gaseous GaMe2(CH2Ph), name: (benzyl)dimethylgallium / G0W0@ωB97X-D3(BJ)//ωB97X-D3(BJ) (remark: not checked against measurements) / binding energy of occupied level 8, counted from the highest, with levels of like energy grouped: 13.7 eV / binding energy of occupied level 9, counted from the highest, with levels of like energy grouped: 13.8 eV / binding energy of occupied level 10, counted from the highest, with levels of like energy grouped: 13.9 eV / binding energy of occupied level 11, counted from the highest, with levels of like energy grouped: 14.2 eV / binding energy of occupied level 12, counted from the highest, with levels of like energy grouped: 14.3 eV / binding energy of occupied level 13, counted from the highest, with levels of like energy grouped: 15.4 eV
gaseous Sn(tBu)(NMe2), name: (tert-butyl)(dimethylamido)tin / G0W0@ωB97X-D3(BJ)//ωB97X-D3(BJ) (remark: not checked against measurements) / binding energy of occupied level 8, counted from the highest, with levels of like energy grouped: 14.6 eV / binding energy of occupied level 9, counted from the highest, with levels of like energy grouped: 14.9 eV / binding energy of occupied level 10, counted from the highest, with levels of like energy grouped: 15.1 eV / binding energy of occupied level 11, counted from the highest, with levels of like energy grouped: 15.3 eV / binding energy of occupied level 12, counted from the highest, with levels of like energy grouped: 16.4 eV / binding energy of occupied level 13, counted from the highest, with levels of like energy grouped: 17.8 eV
gaseous Zn(MeCp)2, name: bis(methylcyclopentadienyl)zinc / G0W0@ωB97X-D3(BJ)//ωB97X-D3(BJ) (remark: not checked against measurements) / binding energy of occupied level 8, counted from the highest, with levels of like energy grouped: 12.5 eV / binding energy of occupied level 9, counted from the highest, with levels of like energy grouped: 12.9 eV / binding energy of occupied level 10, counted from the highest, with levels of like energy grouped: 13.5 eV / binding energy of occupied level 11, counted from the highest, with levels of like energy grouped: 13.6 eV / binding energy of occupied level 12, counted from the highest, with levels of like energy grouped: 14.2 eV / binding energy of occupied level 13, counted from the highest, with levels of like energy grouped: 14.6 eV
gaseous ZnMe2(PMe3), name: dimethyl(trimethylphosphine)zinc / G0W0@ωB97X-D3(BJ)//ωB97X-D3(BJ) (remark: not checked against measurements) / binding energy of occupied level 8, counted from the highest, with levels of like energy grouped: 14.6 eV / binding energy of occupied level 9, counted from the highest, with levels of like energy grouped: 15.2 eV / binding energy of occupied level 10, counted from the highest, with levels of like energy grouped: 15.3 eV / binding energy of occupied level 11, counted from the highest, with levels of like energy grouped: 15.3 eV / binding energy of occupied level 12, counted from the highest, with levels of like energy grouped: 15.4 eV / binding energy of occupied level 13, counted from the highest, with levels of like energy grouped: 15.8 eV
gaseous ZnH(CF3), name: hydrido(trifluoromethyl)zinc / G0W0@ωB97X-D3(BJ)//ωB97X-D3(BJ) (remark: not checked against measurements) / binding energy of occupied level 8, counted from the highest, with levels of like energy grouped: 19.3 eV / binding energy of occupied level 9, counted from the highest, with levels of like energy grouped: 19.5 eV / binding energy of occupied level 10, counted from the highest, with levels of like energy grouped: 22.9 eV / binding energy of occupied level 11, counted from the highest, with levels of like energy grouped: 37.5 eV / binding energy of occupied level 12, counted from the highest, with levels of like energy grouped: 40.0 eV
gaseous GaCl(NMe3), name: chloro(trimethylamine)gallium / G0W0@ωB97X-D3(BJ)//ωB97X-D3(BJ) (remark: not checked against measurements) / binding energy of occupied level 8, counted from the highest, with levels of like energy grouped: 14.7 eV / binding energy of occupied level 9, counted from the highest, with levels of like energy grouped: 16.6 eV / binding energy of occupied level 10, counted from the highest, with levels of like energy grouped: 17.0 eV / binding energy of occupied level 11, counted from the highest, with levels of like energy grouped: 20.4 eV / binding energy of occupied level 12, counted from the highest, with levels of like energy grouped: 23.4 eV / binding energy of occupied level 13, counted from the highest, with levels of like energy grouped: 23.5 eV
gaseous SnMe3(NHMe), name: trimethyl(methylamido)tin / G0W0@ωB97X-D3(BJ)//ωB97X-D3(BJ) (remark: not checked against measurements) / binding energy of occupied level 8, counted from the highest, with levels of like energy grouped: 15.0 eV / binding energy of occupied level 9, counted from the highest, with levels of like energy grouped: 16.1 eV / binding energy of occupied level 10, counted from the highest, with levels of like energy grouped: 21.1 eV / binding energy of occupied level 11, counted from the highest, with levels of like energy grouped: 21.9 eV / binding energy of occupied level 12, counted from the highest, with levels of like energy grouped: 22.4 eV / binding energy of occupied level 13, counted from the highest, with levels of like energy grouped: 26.3 eV
gaseous SbH(iPr)2, name: hydridodiisopropylantimony / G0W0@ωB97X-D3(BJ)//ωB97X-D3(BJ) (remark: not checked against measurements) / binding energy of occupied level 8, counted from the highest, with levels of like energy grouped: 15.0 eV / binding energy of occupied level 9, counted from the highest, with levels of like energy grouped: 15.6 eV / binding energy of occupied level 10, counted from the highest, with levels of like energy grouped: 17.0 eV / binding energy of occupied level 11, counted from the highest, with levels of like energy grouped: 19.0 eV / binding energy of occupied level 12, counted from the highest, with levels of like energy grouped: 19.5 eV / binding energy of occupied level 13, counted from the highest, with levels of like energy grouped: 22.3 eV
gaseous [Al(NMe2)3]2, name: tris(dimethylamido)aluminium dimer / G0W0@ωB97X-D3(BJ)//ωB97X-D3(BJ) (remark: not checked against measurements) / binding energy of occupied level 8, counted from the highest, with levels of like energy grouped: 12.6 eV / binding energy of occupied level 9, counted from the highest, with levels of like energy grouped: 12.9 eV / binding energy of occupied level 10, counted from the highest, with levels of like energy grouped: 13.3 eV / binding energy of occupied level 11, counted from the highest, with levels of like energy grouped: 13.4 eV / binding energy of occupied level 12, counted from the highest, with levels of like energy grouped: 14.0 eV / binding energy of occupied level 13, counted from the highest, with levels of like energy grouped: 14.5 eV
gaseous Sr(O2CH)2, name: bis(formato)strontium / G0W0@ωB97X-D3(BJ)//ωB97X-D3(BJ) (remark: not checked against measurements) / binding energy of occupied level 8, counted from the highest, with levels of like energy grouped: 30.1 eV / binding energy of occupied level 9, counted from the highest, with levels of like energy grouped: 33.0 eV
gaseous SbHBr2, name: dibromohydridoantimony / G0W0@ωB97X-D3(BJ)//ωB97X-D3(BJ) (remark: not checked against measurements) / binding energy of occupied level 8, counted from the highest, with levels of like energy grouped: 24.0 eV / binding energy of occupied level 9, counted from the highest, with levels of like energy grouped: 24.5 eV
gaseous GaCl3(SMe2), name: trichloro(dimethyl sulfide)gallium / G0W0@ωB97X-D3(BJ)//ωB97X-D3(BJ) (remark: not checked against measurements) / binding energy of occupied level 8, counted from the highest, with levels of like energy grouped: 14.3 eV / binding energy of occupied level 9, counted from the highest, with levels of like energy grouped: 15.4 eV / binding energy of occupied level 10, counted from the highest, with levels of like energy grouped: 15.7 eV / binding energy of occupied level 11, counted from the highest, with levels of like energy grouped: 16.1 eV / binding energy of occupied level 12, counted from the highest, with levels of like energy grouped: 16.8 eV / binding energy of occupied level 13, counted from the highest, with levels of like energy grouped: 21.2 eV
gaseous GaMe2(OtBu), name: (tert-butoxo)dimethylgallium / G0W0@ωB97X-D3(BJ)//ωB97X-D3(BJ) (remark: not checked against measurements) / binding energy of occupied level 8, counted from the highest, with levels of like energy grouped: 13.9 eV / binding energy of occupied level 9, counted from the highest, with levels of like energy grouped: 14.2 eV / binding energy of occupied level 10, counted from the highest, with levels of like energy grouped: 15.3 eV / binding energy of occupied level 11, counted from the highest, with levels of like energy grouped: 15.8 eV / binding energy of occupied level 12, counted from the highest, with levels of like energy grouped: 18.1 eV / binding energy of occupied level 13, counted from the highest, with levels of like energy grouped: 21.8 eV
gaseous GaHI2, name: hydridodiiodogallium / G0W0@ωB97X-D3(BJ)//ωB97X-D3(BJ) (remark: not checked against measurements) / binding energy of occupied level 8, counted from the highest, with levels of like energy grouped: 20.9 eV / binding energy of occupied level 9, counted from the highest, with levels of like energy grouped: 21.6 eV / binding energy of occupied level 10, counted from the highest, with levels of like energy grouped: 27.5 eV
gaseous SbH2(OSiMe3), name: dihydrido(trimethylsiloxo)antimony / G0W0@ωB97X-D3(BJ)//ωB97X-D3(BJ) (remark: not checked against measurements) / binding energy of occupied level 8, counted from the highest, with levels of like energy grouped: 13.5 eV / binding energy of occupied level 9, counted from the highest, with levels of like energy grouped: 13.9 eV / binding energy of occupied level 10, counted from the highest, with levels of like energy grouped: 14.3 eV / binding energy of occupied level 11, counted from the highest, with levels of like energy grouped: 14.6 eV / binding energy of occupied level 12, counted from the highest, with levels of like energy grouped: 15.9 eV / binding energy of occupied level 13, counted from the highest, with levels of like energy grouped: 18.7 eV